Computed values

tetragonal Ti2Co2Cu in No. 127 by HSEsol => mean atomic volume 13 Å³/atom
trigonal Nb2Ru in No. 164, neutral niobium-site vacancy (next to 2 Nb and 6 Ru), 54-atom simulation cell, Ru-rich chemical potentials by HSE06 (remark: doubtful: it includes the strain energy of another functional's geometry) => formation energy 3.2 eV
Ag3CuO2 in R-3m, Hg substituting for Cu, 1 in 4 by AM05 => calculated energy gap between occupied and unoccupied states 0.000 eV
tetragonal LaCrFeP2 in No. 119, vanadium-on-chromium substitution, 1 in every 5 substituted by HSE03 => N(E) within ~0.4 eV of EF 0.347 states/eV per atom, spin polarization near EF -2.69 %, net spin magnetisation per cell 18.95 μ_B, maximum local spin moment 2.161 μ_B
tetragonal CoPt2 in No. 139, (110) surface, 3.8 Å slab by GGA-PBEsol => workfunction 5.5 eV
orthorhombic germanium(IV) sulfide in No. 43, (100) surface, 11.9 Å slab by N12-SX (remark: doubtful: the cells may differ in a second way, such as a distortion that only some of them made, so their differences needn't come from the stated change) => electron affinity χ 4.0 eV
monoclinic CoCu5Al4 in No. 12 by HSE06 => total magnetic moment per atom 0.2 μ_B/atom
tetragonal Ti3IrCo2 in No. 123, neutral titanium-site vacancy (13-fold site), calculated in a cell of 24 atoms by r²SCAN (remark: doubtful: a label or description may not fit the structure that was computed) => net spin magnetisation per cell 7.184 μ_B